First-principles data

When WTeMo2O12 (P4) is calculated with DFT (PBEsol) (remark: doubtful: the cell and its end members may not have kept one structure), the energy of mixing from WMoO6 and TeMoO6 in the P4cc structure is 3.761 meV/atom.